Calculated properties

| compound | symmetry | case | theory | vacuum work function [eV] |
|---|---|---|---|---|
| HfZr$_{5}$N$_{5}$ | #12 | (201) surface | r2SCAN | 2.57 |